Calculated properties

compound & symmetry & method & remark & result \\
\hline
skutterudite IrP3 & Im-3 & r2SCAN+rVV10//rev-vdW-DF2 & not checked against measurements & harmonic Gibbs free energy of formation at 200 °C from solid Ir and black phosphorus -0.702 eV atom⁻¹; harmonic Gibbs free energy of formation at 300 °C from solid Ir and black phosphorus -0.694 eV atom⁻¹; harmonic Gibbs free energy of formation at 400 °C from solid Ir and black phosphorus -0.687 eV atom⁻¹ \\
TaH$_{2}$ & Fm$\bar{3}$m, no. 225 & rev-vdW-DF2 & not checked against measurements & ΔG$_{f}$(200 °C) from Ta(s) and H$_{2}$(g, 1 bar), harmonic approximation 0.142 eV atom⁻¹; ΔG$_{f}$(300 °C) from Ta(s) and H$_{2}$(g, 1 bar), harmonic approximation 0.189 eV atom⁻¹; ΔG$_{f}$(400 °C) from Ta(s) and H$_{2}$(g, 1 bar), harmonic approximation 0.237 eV atom⁻¹ \\
ZrF$_{4}$ & P2$_{1}$/c, no. 14 & r2SCAN+rVV10//rev-vdW-DF2 & not checked against measurements & ΔG$_{f}$(200 °C) from Zr(s) and F$_{2}$(g, 1 bar), harmonic approximation -3.753 eV atom⁻¹; ΔG$_{f}$(300 °C) from Zr(s) and F$_{2}$(g, 1 bar), harmonic approximation -3.686 eV atom⁻¹; ΔG$_{f}$(400 °C) from Zr(s) and F$_{2}$(g, 1 bar), harmonic approximation -3.619 eV atom⁻¹ \\
Nb3Br8 & R-3m & rev-vdW-DF2 & not checked against measurements; open d shells are described poorly without a U & ΔG$_{f}$(200 °C) from Nb(s) and Br$_{2}$(g, 1 bar), harmonic approximation -0.868 eV atom⁻¹; ΔG$_{f}$(300 °C) from Nb(s) and Br$_{2}$(g, 1 bar), harmonic approximation -0.805 eV atom⁻¹; ΔG$_{f}$(400 °C) from Nb(s) and Br$_{2}$(g, 1 bar), harmonic approximation -0.742 eV atom⁻¹ \\
C49 ZrSi$_{2}$ & - & RPBE//rev-vdW-DF2 & not checked against measurements & harmonic ΔG of formation at 200 °C -0.621 eV atom⁻¹; harmonic ΔG of formation at 300 °C -0.618 eV atom⁻¹; harmonic ΔG of formation at 400 °C -0.616 eV atom⁻¹ \\
TiBr$_{2}$ & P$\bar{3}$m1, no. 164 & r2SCAN+rVV10//rev-vdW-DF2 & not checked against measurements; has imaginary modes; open d shells are described poorly without a U & ΔG$_{f}$(200 °C) from Ti(s) and Br$_{2}$(g, 1 bar), harmonic approximation -1.211 eV atom⁻¹; ΔG$_{f}$(300 °C) from Ti(s) and Br$_{2}$(g, 1 bar), harmonic approximation -1.156 eV atom⁻¹; ΔG$_{f}$(400 °C) from Ti(s) and Br$_{2}$(g, 1 bar), harmonic approximation -1.102 eV atom⁻¹ \\
β-Si$_{3}$N$_{4}$ & - & RPBE//rev-vdW-DF2 & not checked against measurements; has imaginary modes & ΔG$_{f}$(200 °C) from Si(s) and N$_{2}$(g, 1 bar), harmonic approximation -0.590 eV atom⁻¹; ΔG$_{f}$(300 °C) from Si(s) and N$_{2}$(g, 1 bar), harmonic approximation -0.534 eV atom⁻¹; ΔG$_{f}$(400 °C) from Si(s) and N$_{2}$(g, 1 bar), harmonic approximation -0.478 eV atom⁻¹ \\
orthorhombic PdSi & - & rev-vdW-DF2 & not checked against measurements; counts from a falsely ferromagnetic state of an element & harmonic ΔG of formation at 200 °C -0.529 eV atom⁻¹; harmonic ΔG of formation at 300 °C -0.531 eV atom⁻¹; harmonic ΔG of formation at 400 °C -0.533 eV atom⁻¹ \\
NbI4 & Cmc21 & r2SCAN+rVV10//rev-vdW-DF2 & not checked against measurements & ΔG$_{f}$(200 °C) from Nb(s) and I2(g, 1 bar), harmonic approximation -0.569 eV atom⁻¹; ΔG$_{f}$(300 °C) from Nb(s) and I2(g, 1 bar), harmonic approximation -0.505 eV atom⁻¹; ΔG$_{f}$(400 °C) from Nb(s) and I2(g, 1 bar), harmonic approximation -0.443 eV atom⁻¹ \\
MoB-type WB & - & optB88-vdW//rev-vdW-DF2 & not checked against measurements & harmonic ΔG of formation at 200 °C -0.323 eV atom⁻¹; harmonic ΔG of formation at 300 °C -0.325 eV atom⁻¹; harmonic ΔG of formation at 400 °C -0.328 eV atom⁻¹ \\
Pt$_{3}$I$_{8}$ & P4$_{1}$2$_{1}$2, no. 92 & optB88-vdW//rev-vdW-DF2 & not checked against measurements & ΔG$_{f}$(200 °C) from Pt(s) and I2(g, 1 bar), harmonic approximation -0.178 eV atom⁻¹; ΔG$_{f}$(300 °C) from Pt(s) and I2(g, 1 bar), harmonic approximation -0.121 eV atom⁻¹; ΔG$_{f}$(400 °C) from Pt(s) and I2(g, 1 bar), harmonic approximation -0.065 eV atom⁻¹ \\
m-ZrO$_{2}$ & - & r2SCAN+rVV10//rev-vdW-DF2 & not checked against measurements & ΔG$_{f}$(200 °C) from Zr(s) and O$_{2}$(g, 1 bar), harmonic approximation -3.489 eV atom⁻¹; ΔG$_{f}$(300 °C) from Zr(s) and O$_{2}$(g, 1 bar), harmonic approximation -3.424 eV atom⁻¹; ΔG$_{f}$(400 °C) from Zr(s) and O$_{2}$(g, 1 bar), harmonic approximation -3.361 eV atom⁻¹ \\
rock-salt VC & Fm-3m & RPBE//rev-vdW-DF2 & not checked against measurements & harmonic ΔG of formation at 200 °C -0.419 eV atom⁻¹; harmonic ΔG of formation at 300 °C -0.417 eV atom⁻¹; harmonic ΔG of formation at 400 °C -0.414 eV atom⁻¹ \\
Nb$_{2}$B$_{3}$ & Cmcm, no. 63 & RPBE//rev-vdW-DF2 & not checked against measurements & harmonic ΔG of formation at 200 °C -0.765 eV atom⁻¹; harmonic ΔG of formation at 300 °C -0.762 eV atom⁻¹; harmonic ΔG of formation at 400 °C -0.759 eV atom⁻¹ \\
ZrP$_{2}$ & Pnma, no. 62 & RPBE//rev-vdW-DF2 & not checked against measurements & harmonic Gibbs free energy of formation at 200 °C from solid Zr and black phosphorus -0.961 eV atom⁻¹; harmonic Gibbs free energy of formation at 300 °C from solid Zr and black phosphorus -0.956 eV atom⁻¹; harmonic Gibbs free energy of formation at 400 °C from solid Zr and black phosphorus -0.951 eV atom⁻¹ \\
epsilon-TiO & - & optB88-vdW//rev-vdW-DF2 & not checked against measurements & ΔG$_{f}$(200 °C) from Ti(s) and O$_{2}$(g, 1 bar), harmonic approximation -2.556 eV atom⁻¹; ΔG$_{f}$(300 °C) from Ti(s) and O$_{2}$(g, 1 bar), harmonic approximation -2.503 eV atom⁻¹; ΔG$_{f}$(400 °C) from Ti(s) and O$_{2}$(g, 1 bar), harmonic approximation -2.451 eV atom⁻¹ \\